[r2SCAN+D3(BJ)] UNI (P4/nmm, tetragonal): max. atomic spin moment ms = 1.618 μB
[PBEsol] HgGe2S2 (R-3m, rhombohedral), P-on-S substitution, sublattice concentration 1/14: substitution energy E_sub = 0.43 eV
[PBEsol] PtCu3 (Pm-3m), neutral O interstitial, 32-atom cell: electronic density of states near the Fermi level (within about 0.4 eV) = 0.444 states/eV per atom
[HSE06] ordered AgZnAl0.25Ga0.75Te3 (P1, triclinic): electron effective mass m* = 0.12 m_e